bare Cu(111), ordered monolayer of the sulfonic acid C4H10O3S (R-SO3H → RSO3* + ½ H2, R = butyl), 5.21 molecules per nm², 2 per cell / rev-vdW-DF2 / number of gauche bonds in the tails: 0 per cell / mean number of bonds to the surface: 2.5 per molecule / mean bond length from the molecule's O to the surface's Cu: 2.09 Å
SiO2 on (11-20) 4H-SiC, Si atom (bonded to 4 O at 1.61 to 1.64 Å; 2.8 Å from the defect's centre; 5.1 Å into the amorphous SiO2 from the interface) at an O vacancy (charge +2; 4.0 Å into the amorphous SiO2 from the interface) in a stack / PBEsol ΔSCF on HSE06 geometries (remark: atoms' shifts narrowly missed their lab check; one small model of the interface; the frozen core made Si's shifts 12% too large in test molecules; includes this model's interface dipole) / core-level Si 2p binding-energy shift (relative to the mean line inside the 4H-SiC without the defect): 3.47 eV / initial-state part of the Si 2p shift (relative to the mean line inside the 4H-SiC without the defect): 1.97 eV / final-state (screening) part of the Si 2p shift (relative to the mean line inside the 4H-SiC without the defect): 1.50 eV
dissociation of adsorbed AlH(N(CH3)3) into adsorbed AlH and adsorbed N(CH3)3 on Al-terminated Al3Ti(110) / rev-vdW-DF2 (remark: this method puts whole depositions too far uphill) / reaction energy (each species adsorbed separately): -0.05 eV
amorphous In-Ga-Zn oxide (In:Ga:Zn = 1:2:1), Ga atom (with a share of the trapped electrons; neighbours O at 1.86, 1.99, 2.03 and 2.07 Å; nearest metal Ga at 2.61 Å; 1.84 Å from the defect) at an O vacancy (charge 0; the missing O was bonded to 3 Ga; nearest metals Ga at 1.6 Å, Ga at 1.8 Å, Ga at 2.4 Å, Zn at 2.7 Å and Ga at 3.5 Å) / HSE06 on r2SCAN geometries (remark: such values missed their lab check; a learned potential made the glass) / quadrupole coupling C_Q of ⁷¹Ga: 20.6 MHz / field-gradient asymmetry η: 0.82
the reaction SiHI2* → SiI2* + H* on Si-terminated PtSi(011) (axes b < a < c) / harmonic transition-state theory on r2SCAN+rVV10//rev-vdW-DF2 (remark: the same calculation in rev-vdW-DF2 missed its lab check on barriers) / log10 of the forward rate constant in s⁻¹ (200 °C): 7.2 / log10 of the forward rate constant in s⁻¹ (300 °C): 8.3 / log10 of the forward rate constant in s⁻¹ (400 °C): 9.0 / log10 of the backward rate constant in s⁻¹ (300 °C, per site at unit coverages): 4.8
CH3CHC(C)O* dissociation to CH2CHC(C)O* + H* at the (321) surface of molybdenum / RPBE//rev-vdW-DF2 (remark: not checked against measurements) / reaction energy (each species adsorbed separately): -0.76 eV
monoclinic HfO2, Vac_{O} center, charge -2, spin 1, on the O site with 4 Hf at a mean 2.20 Å, about C1 symmetry, nucleus: O with 4 Hf at 2.12 to 2.25 Å, 2.25 Å from the atom with the most spin / DD-PBE0 on HSE06 geometries (remark: the ground state is unsure) / isotropic ¹⁷O hyperfine coupling a: -5.72 MHz / axial ¹⁷O hyperfine coupling b (A∥ = a + 2b): -2.47 MHz / quadrupole coupling eQVzz/h of ¹⁷O: -0.72 MHz / net spin on the atom (in its Voronoi cell): 0.124 electrons
InGaZnO4 (amorphous, low density, 5.24 g/cm³), H atom (of a hydroxyl; nearest O at 0.967 and 2.37 Å; its O has Zn at 1.98 Å (which has 4 O), In at 2.15 Å (5 O), In at 2.31 Å (4 O)) at interstitial H (charge -1; as a hydroxyl; nearest metals Zn at 2.5 Å, In at 2.7 Å, In at 2.7 Å, Zn at 3.1 Å and In at 3.3 Å) / r²SCAN (remark: such values missed their lab check, which had only other elements; a learned potential made the glass; it may ionize in a larger cell; metals trap two of the electrons, and in HSE06 such forms are almost never as stable as charge +1; includes a lasting rearrangement of the glass) / quadrupole coupling C_Q of ²H: 0.296 MHz / field-gradient asymmetry η: 0.00
rutile TiO2 [P42/mnm, No. 136], Ag_{Ti} center, each chemical potential set to the energy per atom of the pure element / rev-vdW-DF2 with HSE06 band edges (remark: not checked against measurements) / formation energy with Fermi level in mid gap: 9.91 eV / most stable charge with Fermi level in mid gap: -2 e
InAs, Ga_{In} center / r2SCAN+rVV10 / Bader charge of the Ga atom (defect charge 0): 0.78 e
hydrolytic Si–N scission by the acid H3O⁺(aq) in a Si(NH2)2F-NH2 cluster representing silicon nitride, microsolvated by 3 extra waters, 1 mol/L etchant, associative route / DLPNO-CCSD(T)/CBS//B3LYP-D4 plus ωB97M-V/SMD solvation (remark: this method missed its lab check; in ωB97M-V/SMD it lies below a neighboring minimum, so is no barrier from that side) / Gibbs energy of the second transition state relative to the separated reactants (H transfer, 25 °C): -13.7 kJ/mol / Gibbs energy of the third transition state relative to the separated reactants (2 H transfers, 25 °C): -16.2 kJ/mol
Ge(111), with one H on each top Ge atom, recoil ejection of GeH from the surface, kick along the outward normal to the group GeH as a whole, which has 3 Ge-Ge bonds to the surface and whose Ge lies 1.55 Å below the highest atom, 1.25 nm² cell at 0 K / HSE06 on r2SCAN geometries (remark: the same calculation in r2SCAN missed its lab check on differences between elements' cohesive energies) / frozen-atom removal energy (to take neutral GeH far away with every atom frozen): 5.77 eV